DFT results

r2SCAN molecular dynamics gives the recoil ejection of MoF from the surface of surface obtained by adding 4.8 F atoms per nm² to bare Mo(110) (whole MoF group kicked away from the surface along its normal, ligands shared with neighbours included, 10 Mo-Mo, 1 Mo-F and 2 F-Mo surface bonds, Mo 1.37 Å below the topmost atom, 0.84 nm² slab cell at 0 K) (remark: not checked against measurements) an outward kinetic energy left to the MoF once it has escaped (estimated after a recoil of 9.81 eV) of 0.07 eV, an outward kinetic energy left to the MoF once it has escaped (estimated after a recoil of 10.35 eV) of 0.58 eV and an outward kinetic energy left to the MoF once it has escaped (estimated after a recoil of 12.26 eV) of 2.62 eV.